DFT results

formula & symmetry & system & method & remark & result \\
\hline
indium zinc oxide (amorphous, 5 In per 1 Zn) & - & H atom (neighbours In at 1.84 Å (which has 4 O), In at 2.03 Å (5 O); nearest O at 2.88 and 2.94 Å) at an O vacancy holding one H (charge +1; as H on metal; the missing O was bonded to 4 In; nearest metals In at 2.0 Å, In at 2.2 Å, In at 2.8 Å, In at 3.0 Å and In at 3.6 Å) & r2SCAN & such values missed their lab check, which had only other elements; a learned potential made the glass & quadrupole coupling C_Q of ²H 0.048 MHz; field-gradient asymmetry η 0.41 \\
CH$_{3}$CH$_{2}$CH$_{2}$CH$_{2}$/γ-TiAl(110) (Al-terminated) & - & - & RPBE//rev-vdW-DF2 & the same calculation in rev-vdW-DF2 missed its lab check & formation energy (against CH4(g) and H2(g)) 3.40 eV \\
single Ru adatom on hydroxylated α-Al2O3(0001), with 15.3 bridging OH per nm² & - & unreacted with the surface & PBEsol & the same calculation in r2SCAN+rVV10 missed its lab check; rests on an intact structure that is metastable against reacting with the surface & binding energy against the free atom (positive if bound) 0.92 eV \\
bare cubic TaN(100), distorted & - & reacted InMe3 (split into CH3In (on Ta) and 2 × CH3 (on Ta)), coverage 0.65 per nm² & r²SCAN on r²SCAN+rVV10 geometries & the thin slab distorts; the surface is metastable, as it has a lower form; other products may be lower & work function with the adsorbate 3.29 eV \\
fcc Ir & Fm-3m & P on Ir's site & PBEsol & this method missed its lab check & change in formation energy at a hydrostatic volume change of -1.5% -30 meV; change in formation energy at a hydrostatic volume change of +1.5% 10 meV; change in formation energy at -2% biaxial strain in the (111) plane in the most favourable orientation -186 meV; change in formation energy at +2% biaxial strain in the (111) plane in the most favourable orientation -105 meV; change in formation energy at -1% strain under uniaxial stress along [100] in the most favourable orientation -28 meV; change in formation energy at +1% strain under uniaxial stress along [100] in the most favourable orientation -30 meV \\
wurtzite zinc monoxide & P6$_{3}$mc & tin-on-zinc substitution neighboring a zinc vacancy (SnZn–VZn), charge state 0 & r2SCAN & such values missed their lab check & initial-state O 1s binding-energy shift from the perfect crystal (one atom 1.5 Å from the defect's centre) 0.09 eV; initial-state O 1s binding-energy shift from the perfect crystal (one atom 1.6 Å from the defect's centre) 0.06 eV; initial-state O 1s binding-energy shift from the perfect crystal (mean over 2 atoms 2.7 Å from the defect's centre) 0.82 eV; initial-state O 1s binding-energy shift from the perfect crystal (mean over 2 atoms 3.1 Å from the defect's centre) -1.23 eV; initial-state O 1s binding-energy shift from the perfect crystal (one atom 3.4 Å from the defect's centre) 0.50 eV; initial-state O 1s binding-energy shift from the perfect crystal (one atom 4.3 Å from the defect's centre) -0.05 eV \\
clean W(110) & - & bis(ethylbenzene)molybdenum adsorbed on a full inhibitor layer of 3-hexyne (bound by hexyne → C6H9* + ½ H2; 3.4 per nm²), less one molecule per cell,, surface cell area 1.48 nm², p = 10 Pa & transition-state theory on r²SCAN+rVV10 & not checked against measurements; a structure isn't fully relaxed; with estimated vibrations & log10 of the equilibrium fractional coverage by the intact molecule, ignoring reactions (250 °C) -5.2 \\
InGaZnO4 & P2/m & Li on Zn's site next to interstitial H, Ga and Zn ordered in rows, charge 0, atom: O with 2 Ga at 1.87 Å, 1 Li at 1.90 Å and 1 Zn at 2.29 Å, 1.9 Å from the defect & HSE06 ΔSCF on r²SCAN geometries & such values missed their lab check & core-level O 1s binding-energy shift (relative to the same site in the perfect crystal) -0.46 eV; core-level O 1s binding-energy shift (relative to the mean over O's sites in the perfect crystal) -0.19 eV \\
trimolybdenum silicide & Pm$\bar{3}$n & molybdenum vacancy (VMo) & PBEsol + defect scattering theory & not checked against measurements & residual resistivity in the dilute limit 22.3 μΩ cm per at.% \\
F_O in amorphous In-Ga-Zn-O (In:Ga:Zn = 4:2:3) & - & O site, originally CN = 3 with r(O–In) = 2.07, 2.10, 2.17 Å & r2SCAN & a learned potential made the glass; not checked against measurements; one site in one model & reaction energy of filling the O vacancy (negative if favourable) (from ½F2, charge 0 when empty and +1 when filled, Fermi level at the conduction band minimum) -4.68 eV; reaction energy of filling the O vacancy (negative if favourable) (from ½F2, charge +2 when empty and +1 when filled, Fermi level at the conduction band minimum) -4.12 eV \\
clean Cu(100) & - & ordered monolayer of the thiol C12H26S (R-SH → RS* + ½ H2, R = dodecyl), grafting density 4.51 molecules/nm², 2 per simulation cell & BEEF-vdW on rev-vdW-DF2 geometries & not checked against measurements & work function of the uncoated surface 4.73 eV \\
freestanding (100)-oriented tetragonal HfO$_{2}$ (P42/nmc) thin film with a thickness of 8 cation layers & - & planes indexed using lattice constants 3.6, 3.6, 5.2 Å, after adsorption of 1 H$_{2}$O on each face of the 37 Å² cell & r²SCAN+rVV10 & not checked against measurements; it may have no barrier to the lower form; sensitive to the arrangement of H; only metastable & change from the bulk in the spacing between cation layers 7 and 8 (counted from the face with the higher vacuum level) -18.8 % \\
CH$_{3}$NHCH$_{2}$(a) → CH$_{3}$NHCH(a) + H(a) on the Rh(111) facet & - & - & harmonic transition-state theory on rev-vdW-DF2 & this method missed its lab check on barriers & log10 of the forward rate constant in s⁻¹ (200 °C) 9.4; log10 of the forward rate constant in s⁻¹ (300 °C) 10.0; log10 of the forward rate constant in s⁻¹ (400 °C) 10.5; log10 of the backward rate constant in s⁻¹ (300 °C, per site at unit coverages) 7.8 \\
rutile germanium(IV) oxide & - & yttrium-on-germanium substitution (YGe), lowest-energy configuration for each charge state & HSE06 & not checked against measurements & lowest principal value of the elastic dipole (positive if it expands the crystal) (charge -1, Fermi level at the valence band top) 15.4 eV; middle principal value of the elastic dipole (positive if it expands the crystal) (charge -1, Fermi level at the valence band top) 31.8 eV; highest principal value of the elastic dipole (positive if it expands the crystal) (charge -1, Fermi level at the valence band top) 34.3 eV \\
SiH$_{3}$(NiPr$_{2}$) on clean NiAl(110) & - & 1.08 intact molecules per nm² & vdW-DF2 & the same calculation in r2SCAN+rVV10 missed its lab check; partly dissociated, with a bond stretched by over 18% & adsorption energy (negative if bound) -0.12 eV \\
gas-phase negative ion formation via e⁻ + AlH(AsH$_{3}$) → Al(AsH$_{3}$)⁻ + H & - & - & ωB97M-V//ωB97X-D3(BJ) & not checked against measurements; the neutral has a lower form & thermochemical threshold energy at 0 K 2.71 eV \\
gaseous Ir(Me-amd)(cod) & - & name: (1,5-cyclooctadiene)(N,N'-dimethylacetamidinato)iridium & B2GP-PLYP-D3(BJ)//ωB97X-D3(BJ) & not checked against measurements; more diffuse functions might bind the anion more; the ion is at best metastable; a dipole-bound anion wouldn't show in this basis & adiabatic electron affinity -0.29 eV \\
gas-phase dissociative ionization e⁻ + SiH2(iPr) → SiH(iPr) + H⁺ + 2 e⁻ & - & - & PBE0-D3(BJ)//ωB97X-D3(BJ) & not checked against measurements & thermochemical threshold energy at 0 K 16.53 eV \\
magnesium and titanium co-doped AlN, hexagonal BN-like polymorph with planarity enforced, 12.5% and 12.5% of cation sites respectively & - & relaxed lattice parameters and positions (zero stress), one Al$_{36}$Mg$_{6}$Ti$_{6}$N$_{48}$ SQS, no configurational averaging & r2SCAN & not checked against measurements & lattice constant a 3.349 Å; lattice constant c 4.184 Å \\
reaction Ru(Me-amd)* + O* → Ru(CH3NC(CH3)NCH2)* + OH* on Ru(10-15) & - & Me-amd: N,N'-dimethylacetamidinate & harmonic transition-state theory on r²SCAN+rVV10//rev-vdW-DF2 & the same calculation in rev-vdW-DF2 missed its lab check on barriers & log10 of the forward rate constant in s⁻¹ (200 °C, per site at unit coverages) -3.2; log10 of the forward rate constant in s⁻¹ (300 °C, per site at unit coverages) -0.4; log10 of the forward rate constant in s⁻¹ (400 °C, per site at unit coverages) 1.6; log10 of the backward rate constant in s⁻¹ (300 °C, per site at unit coverages) 0.1 \\
Si dangling bond (backed by three O) with P in place of the Si near the interface of nitrided SiO2 on Si(001) & - & 5.9 angstroms inside the SiO$_{2}$ (amorphous) from interface 1 & HISS & one site in one model; shallow levels aren't counted & stable charge across the gap of Si 0.00 e \\
α-quartz silicon(IV) oxide & P3$_{2}$21 & zirconium-on-silicon substitution (ZrSi), charge state 0 & r2SCAN & such values missed their lab check; the frozen core may make Si's shifts 10 to 20% too large & initial-state Si 2p binding-energy shift from the perfect crystal (one atom 3.2 Å from the defect's centre) -0.22 eV; initial-state Si 2p binding-energy shift from the perfect crystal (mean over 3 atoms 3.3 Å from the defect's centre) -0.26 eV \\
N_O in amorphous In-Ga-Zn-O (In:Ga:Zn = 5:1:6) & - & O site, first-shell Zn at 1.91, 1.93, 1.94 and 1.98 Å in the undefected cell & r2SCAN & a learned potential made the glass; not checked against measurements, and a related check on crystals missed; one site in one model & transition level above valence band (+1/-1) 0.34 eV \\
Si(100)-p(2×2) (clean, buckled dimers) & - & C atom (bonded to H and 2 C, and to Si of the surface; one of 4 alike) of intact adsorbed benzene, surface concentration Γ = 0.85 nm⁻² & r²SCAN ΔSCF on r²SCAN+rVV10 geometries & - & core-level C 1s binding energy (from the vacuum level of the adsorbate-free surface, calibrated to one measured line) 289.27 eV \\
gaseous Mo(NtBu)2(NH2)2 & - & name: diamidobis(tert-butylimido)molybdenum & binary-encounter-Bethe (BEB) theory on Hartree-Fock orbitals with an ωB97M-V threshold & not checked against measurements; Hartree-Fock's electronic state may differ from DFT's & total electron-impact ionization cross section at 70 eV 34.1 Å²; total electron-impact ionization cross section at 100 eV 33.5 Å²; total electron-impact ionization cross section at 200 eV 26.9 Å²; total electron-impact ionization cross section at 500 eV 15.9 Å²; total electron-impact ionization cross section at 1000 eV 9.68 Å² \\
monoclinic gallium sesquioxide & - & lanthanum-on-gallium substitution (LaGa), octahedral Ga site, neutral charge state, defect concentration 1 × 10²⁰ cm⁻³ & r²SCAN + T-matrix and Boltzmann transport & this method missed its lab check & mean phonon-defect scattering rate from the mass change alone (1.5 THz) 0.54 ns⁻¹; mean phonon-defect scattering rate from the mass change alone (2 THz) 2.5 ns⁻¹; mean phonon-defect scattering rate from the mass change alone (3 THz) 27 ns⁻¹; mean phonon-defect scattering rate from the mass change alone (4 THz) 39 ns⁻¹; mean phonon-defect scattering rate from the mass change alone (6 THz) 20 ns⁻¹ \\
gas-phase reaction IrCp(CO)(PH3) → IrCp(PH3) + CO & - & - & ωB97M(2)//PBE0-D3(BJ) & not checked against measurements; a species has a lower, rearranged form & bond dissociation enthalpy at 298 K 305.2 kJ/mol \\
reactant adduct in the vapor-phase protolysis step MoCl$_{4}$ + HCOOH → Mo(HCOO)Cl$_{3}$ + HCl & - & multiplicity = 3 & PW6B95-D3(BJ)//ωB97X-D3(BJ) & not checked against measurements & enthalpy at 298 K relative to the separated reactants -62.0 kJ/mol \\
α-gallium mononitride & - & arsenic-on-gallium substitution (AsGa), total magnetic moment 0 μB for q = +2 and 1 μB for q = +1 & HISS & one charge is never the lowest (negative U); this method missed its lab check & transition level above valence band (+2/+1) 3.52 eV; transition level below conduction band (+2/+1) 0.54 eV \\
the reaction Ir(C2H4)(Cp)* → Ir(Cp)* + C2H4* on Si-terminated IrSi(011) (axes b < a < c) & - & - & harmonic transition-state theory on rev-vdW-DF2 & this method missed its lab check on barriers & log10 of the forward rate constant in s⁻¹ (200 °C) 6.3; log10 of the forward rate constant in s⁻¹ (300 °C) 7.4; log10 of the forward rate constant in s⁻¹ (400 °C) 8.1; log10 of the backward rate constant in s⁻¹ (300 °C, per site at unit coverages) -0.4 \\
an isolated pair of neutral Ne and Na atoms & - & lowest electronic state found, spin-unrestricted & scalar-relativistic r²SCAN & - & net number of unpaired spins (0.8 Å apart) 1; net number of unpaired spins (0.9 Å apart) 1; net number of unpaired spins (1 Å apart) 1; net number of unpaired spins (1.1 Å apart) 1; net number of unpaired spins (1.2 Å apart) 1; net number of unpaired spins (1.3 Å apart) 1 \\
Au$_{3}$Cd & Pm$\bar{3}$m & - & PBEsol + Boltzmann transport & the same calculation in r2SCAN missed its lab check & electron mean free path at 295 K, as ρλ over the phonon-limited resistivity 15.7 nm; current-weighted electron mean free path at 295 K 16.4 nm \\